With HISS, we obtain for Ge6Mn6Zr (#191) (all spins aligned parallel) (remark: doubtful) a spin polarization around the Fermi energy of -3.50 %.

Calculations on As5BIn5N (#8) with DFT-r2SCAN yield a mean first-shell distance at the B site of 1.470 Å.

With r²SCANh, we obtain for CdHg3S4 (#215) (+3% biaxial (110) strain at constant perpendicular cell length) a theoretical lowest direct bandgap of 0.551 eV.

Calculations on C4Si (#160) (+1.2% strain applied along the [0001] axis) with GFN1-xTB (tight binding) yield a directionally averaged hole effective mass (harmonic mean) of 0.932 m0.

With DFT-PBEsol, we obtain for Mo4Nb3Ru (#123) an elastic tensor component C33 of 384.6 GPa, an elastic tensor component C44 of 72.52 GPa, a polycrystalline Poisson's ratio ν (Hill average) of 0.355, a longitudinal acoustic velocity (polycrystalline average) of 5.925 km/s, a speed of sound (shear waves, polycrystal) of 2.810 km/s and a θ_D from the mean sound velocity of 374.5 K.

Calculations on Al2CoCuRu2Ti2 (#115) (P-4m2 site ordering, fraction of unlike pairs = 33%) with BLYP yield a density of states within about 0.4 eV of the Fermi energy of 0.413 states/eV per atom.

Calculations on Ga3Se2 (R-3m) with DFT (LDA) yield a ΔH_f of -0.35 eV atom⁻¹.

Calculations on NbRb3SeTe3 (#160) with DFT (LDA) yield an atomic volume of 37.2 Å^3/atom.

Calculations on AlCoLiNb (#216) (-1.6% strain applied along the [110] axis) with DFT-HSE06 yield a theoretical density of 6.120 g/cm³, a mean NN distance of 2.521 Å, a shortest Co–neighbor distance in the first coordination shell of 2.519 Å, a longest Co bond length in the first coordination shell of 2.560 Å and an average transverse strain of 0.378 %.

Calculations on CuLa3S7Sn (#173) with r²SCAN+SOC (remark: doubtful: it includes the strain energy of another functional's geometry) yield a ΔH_f of -1.82 eV atom⁻¹.

With vdW-DF, we obtain for Hg4PbS5 (#139) a theoretical E_gap of 0.00 eV.

With DFT-r2SCAN, we obtain for Ag2IrMn3 (#6) (-1% isotropic strain within the (001) plane) a density of states within about 0.2 eV of the Fermi energy of 0.516 states/eV per atom, a spin polarization around the Fermi energy of -26.28 %, a maximum site-projected spin moment of 4.222 μ_B, an E(ε) − E(0) of 1.466 meV per atom and an average in-plane stress (tensile positive) of -1.384 GPa.

Calculations on InAl3SbAs3 (P3m1) with DFT-r2SCAN yield a speed of sound (shear waves, polycrystal) of 2.853 km/s and a θ_D from the mean sound velocity of 319.8 K.

With DFT-PBEsol, we obtain for Ag3Co4Ni (#166) (using the Co4NiCu3 cell parameters) a net magnetic moment μ of 0.84 μB/atom.

With PET-MAD-S 1.6 (machine-learned potential), we obtain for delta-H2Ti (uniaxial ε_[110] = +2%, ε_⊥ = 0) a lowest optical-branch frequency at the BZ center (negative for an imaginary mode) of 1098 1/cm.

With DFT-PBEsol, we obtain for Pt6SnTa (#123) an elastic tensor component C33 of 332.2 GPa, an elastic tensor component C44 of 63.23 GPa, a polycrystalline Poisson's ratio ν (Hill average) of 0.360, a longitudinal acoustic velocity (polycrystalline average) of 4.243 km/s, a speed of sound (shear waves, polycrystal) of 1.986 km/s and a θ_D from the mean sound velocity of 265.3 K.